crystal & space group & method & result & measured \\
\hline
CoGaTi & P6̄2m & DFT (r2SCAN) & volumetric mass density 7.27 g/cc; energy relative to the most stable decomposition products 34 meV per atom; cohesive energy of the solid 4.55 eV/atom & - \\
HfNbH3 & R3m & DFT (r2SCAN) & volumetric mass density 9.46 g/cc; cohesive energy of the solid 4.33 eV/atom; density of states at the Fermi energy 0.21 per eV per atom & - \\
O₃Sn₂Sr₃Te₃ & R3m & DFT (r2SCAN) & volumetric mass density 5.37 g/cc; energy relative to the most stable decomposition products 65 meV per atom; cohesive energy of the solid 4.33 eV/atom & - \\
InSe₂Tl & R3̄m & r2SCAN+rVV10 & volumetric mass density 7.42 g/cc; energy relative to the most stable decomposition products 16 meV per atom; cohesive energy of the solid 3.25 eV/atom & InSe2Tl (tetragonal, I4/mcm): density 7.18 g/cm³ (single crystal, 293 K) \\
As₄Cd₂GeSi & I4̄ & r2SCAN+rVV10 & volumetric mass density 5.34 g/cc; energy relative to the most stable decomposition products 0 meV per atom; cohesive energy of the solid 3.13 eV/atom & - \\
BiPd₅RbS₂ & P4/mmm & r2SCAN+rVV10 & volumetric mass density 8.46 g/cc; cohesive energy of the solid 4.04 eV/atom; density of states at the Fermi energy 0.387 per eV per atom & - \\
alpha-CsO₄Re & - & r2SCAN+rVV10 & volumetric mass density 5.16 g/cc; energy relative to the most stable decomposition products 16 meV per atom; cohesive energy of the solid 5.41 eV/atom & CsO4Re (orthorhombic H0_4, Pnma): density 4.99 g/cm³ \\
Cs₄K₂O₆ & Amm2 & DFT (r2SCAN) & volumetric mass density 4.33 g/cc; energy relative to the most stable decomposition products 33 meV per atom; cohesive energy of the solid 2.91 eV/atom & - \\
O₂RhSc₂ & I4/mmm & DFT-PBEsol & volumetric mass density 5.35 g/cc; density of states at the Fermi energy 0.59 per eV per atom & - \\
CoSi₄V₃ & R3 & DFT-PBEsol & volumetric mass density 5.44 g/cc; density of states at the Fermi energy 0.63 per eV per atom & - \\
Ag₂Hg₃Y₃ & P6̄2m & r2SCAN+rVV10 & volumetric mass density 9.56 g/cc; energy relative to the most stable decomposition products 60 meV per atom; cohesive energy of the solid 3.12 eV/atom; density of states at the Fermi energy 0.79 per eV per atom & - \\
L-FOSb & Pnma & r2SCAN+rVV10 & volumetric mass density 5.50 g/cc; energy relative to the most stable decomposition products -10 meV per atom; cohesive energy of the solid 4.12 eV/atom & - \\